DFT results

Formula  Space group  Method  Remark  Zr₆AlAs₂–Hf₆AlAs₂ mixing energy (P6̄2m endmembers as reference) [meV atom⁻¹]
Hf₅ZrAlAs₂  Amm2, no. 38  LAK  doubtful: it includes the strain energy of another functional's geometry  18.68